Calculated properties

compound; symmetry; method; volume [Å³/atom]
Ba2PdPtH8; C2/m; MACE-MPA-0 (machine-learned potential); 14.9